## Zr diffusion along the Σ3 (111)[1-10] symmetric tilt grain boundary in fcc Cu
RPBE results
remark: the same calculation in r2SCAN missed its lab check
migration barrier of the pair of substitutional Zr and a vacancy on Cu sites (along [1-10]): 0.57 eV
migration barrier of the pair of substitutional Zr and a vacancy on Cu sites (along [11-2]): 0.57 eV